First-principles data

Mn3Rh4PdAgIn3 in I-4m2 was studied in DFT (r2SCAN), where its bulk modulus K equals 145 GPa.
Within DFT (r2SCAN), the dysprosium protactinium oxide DyPaO4 in I4_1/amd is found to have a bulk modulus K of 214 GPa.
Within r2SCAN+rVV10, KNaSr2Ir6Si6 in P4mm is found to have a bulk modulus K of 72 GPa.
the calcium scandium indium telluride CaSc7In8Te16 in P-1 was studied in r2SCAN+rVV10, where its bulk modulus K equals 38 GPa.
Within DFT (r2SCAN), SiC in P42/mnm is found to have a bulk modulus K of 213 GPa. In experiments on SiC (cubic, F-43m), the bulk modulus is 210 GPa (polycrystal, 293 K).
GeMoO5 in P4/n was studied in DFT (r2SCAN), where its bulk modulus K equals 42 GPa.
Ca7Mn16BeAs16 in Cm was studied in DFT (r2SCAN), where its bulk modulus K equals 57 GPa.
the indium telluride In5Te6 in C2/m was studied in r2SCAN+rVV10, where its bulk modulus K equals 44 GPa.
the barium vanadium molybdenum oxide Ba5VMo4O20 in P-1 was studied in r2SCAN+U, where its bulk modulus K equals 63 GPa.
Within DFT (r2SCAN), Ba4Ti3O10 in C2/c is found to have a bulk modulus K of 55 GPa.
Na2Sr4(O2)5 in P2_1/c was studied in DFT (r2SCAN), where its bulk modulus K equals 55 GPa.